clean Ir(111), surface Ir atom (bonded to 9 Ir, and to 2 C of the adsorbate; 0.2 Å above the adsorbate-free surface's top heavy atom) beside intact adsorbed CpH, adsorbed at an areal density of 0.98/nm² by PBEsol ΔSCF on r2SCAN+rVV10 geometries (remark: its lab check passed, but had no case like this) => Ir 4f7/2 core-electron binding energy (CEBE) from E_F on a scale anchored to one measured line 60.62 eV, ΔBE(Ir 4f7/2) vs. the substrate peak -0.18 eV